Calculated properties

Crystal & Symmetry & Method & Result \\
\hline
hexagonal ZnCaSi & P6_3/mmc, hexagonal & DFT (r2SCAN) & calculated band gap 0.00 eV \\
tetragonal ZnRu5V4(001) & P4/mmm, tetragonal & DFT (r2SCAN) & surface energy 2.05 J m-2 \\
tetragonal Pd3Zr7(111) & P4/mmm, tetragonal & DFT (r2SCAN) & surface energy 1.82 J m-2 \\
orthorhombic CuSbS(201) & Pnma, orthorhombic & r²SCAN+rVV10 & E_vac − E_F 4.65 eV \\
rhombohedral Zn15Au2Y2(0001) & R-3m, rhombohedral & DFT (r2SCAN) & surface energy 1.11 J m-2 \\
CuBe2GaTe4 & I-42m & DFT (r2SCAN) & electronic dielectric permittivity ε_el (r2SCAN meta-GGA) 8.68 \\
triclinic HfIn31Te16S32 & P1, triclinic & r²SCAN+rVV10 & shear modulus G 12 GPa; Young modulus 30 GPa \\
orthorhombic Cs2P3 & Fmmm, orthorhombic & r²SCAN+rVV10 & enthalpy of formation -0.62 eV atom⁻¹ \\